First-principles data

At the r2SCAN meta-GGA level, Lu4(Te4O10)(SO4)4 [P-1] shows a D_calc of 5.27 g/cm³, a decomposition energy ΔE_d (compound minus competing phases) of -8 meV/atom and a cohesive energy of 5.03 eV per atom. According to r2SCAN meta-GGA, AuTi5N4 [R-3m] has a D_calc of 7.41 g/cm³, a decomposition energy ΔE_d (compound minus competing phases) of 30 meV/atom, a cohesive energy of 6.25 eV per atom and a D(E_F) of 0.61 per eV per atom. At the r2SCAN meta-GGA level, PrAgAl2 [R-3m] shows a D_calc of 6.05 g/cm³, a decomposition energy ΔE_d (compound minus competing phases) of 16 meV/atom and a D(E_F) of 0.55 per eV per atom. According to r2SCAN meta-GGA, La3Pd4P4 [Immm] has a D_calc of 7.45 g/cm³, a decomposition energy ΔE_d (compound minus competing phases) of 39 meV/atom, a cohesive energy of 5.06 eV per atom and a D(E_F) of 0.34 per eV per atom. According to r²SCAN+rVV10, Sc3HgO [Pm-3m] has a D_calc of 6.94 g/cm³, a decomposition energy ΔE_d (compound minus competing phases) of -93 meV/atom, a cohesive energy of 4.92 eV per atom and a D(E_F) of 0.43 per eV per atom. According to r²SCAN+rVV10, Ga3Mo(NO2)4(NO3)16 [P1] has a D_calc of 2.51 g/cm³, a decomposition energy ΔE_d (compound minus competing phases) of 35 meV/atom and a cohesive energy of 3.84 eV per atom. According to r2SCAN meta-GGA, SrCo6O11 [P63/mmc] has a D_calc of 6.09 g/cm³, a decomposition energy ΔE_d (compound minus competing phases) of -4 meV/atom and a cohesive energy of 4.94 eV per atom. At the r²SCAN+rVV10 level, TiNi3Al2 [P-3m1] shows a D_calc of 6.32 g/cm³, a decomposition energy ΔE_d (compound minus competing phases) of 11 meV/atom, a cohesive energy of 5.16 eV per atom and a D(E_F) of 0.54 per eV per atom. At the r2SCAN meta-GGA level, Ti3Cl [Cmcm] (nonmagnetic calculation) shows a D_calc of 4.89 g/cm³, a cohesive energy of 4.15 eV per atom and a D(E_F) of 0.822 per eV per atom. At the HSE06 hybrid DFT level, Sr7Ag8In(AsO4)8 [P1] shows a D_calc of 5.45 g/cm³ and a decomposition energy ΔE_d (compound minus competing phases) of 52 meV/atom. At the r2SCAN meta-GGA level, SrMgSi [Pnma] shows a D_calc of 3.07 g/cm³, a decomposition energy ΔE_d (compound minus competing phases) of 13 meV/atom and a cohesive energy of 3.19 eV per atom. At the r²SCAN+rVV10 level, alpha-CuInSe2 (nonmagnetic calculation) shows a D_calc of 5.77 g/cm³, a cohesive energy of 3.57 eV per atom and a D(E_F) of 0.002 per eV per atom. When CuInSe2 (I-42d) is measured, the cohesive energy is 3.239 eV per atom (mass spectrometry). When CuInSe2 (chalcopyrite, I-42d) is measured, the density is 5.77 g/cm³. According to r²SCAN+rVV10, CaZn7O8 [P3m1] has a D_calc of 5.29 g/cm³, a decomposition energy ΔE_d (compound minus competing phases) of 43 meV/atom and a cohesive energy of 4.12 eV per atom. At the r2SCAN meta-GGA level, Mn3FeAl4 [P4/mmm] shows a D_calc of 5.00 g/cm³, a decomposition energy ΔE_d (compound minus competing phases) of 2 meV/atom, a cohesive energy of 3.90 eV per atom and a D(E_F) of 0.46 per eV per atom. According to r2SCAN meta-GGA, calcite CaCO3 has a D_calc of 2.71 g/cm³, a decomposition energy ΔE_d (compound minus competing phases) of -223 meV/atom and a cohesive energy of 6.08 eV per atom. As measured, it has a density of 2.7 g/cm³ (calcite (Iceland spar), 290 K) and a cohesive energy of 2849.3 kJ/mol (298 K, enthalpy of atomisation at 298.15 K). At the r²SCAN+rVV10 level, NiSbS3 [C2/m] shows a D_calc of 4.60 g/cm³, a decomposition energy ΔE_d (compound minus competing phases) of 239 meV/atom and a cohesive energy of 3.55 eV per atom.